First-principles data

VNb4O12 (space group No. 1), hafnium atom occupying a niobium lattice site (site 2 of 4), 1 in 8; DFT-PBEsol; theoretical energy gap between occupied and unoccupied states: 0.000 eV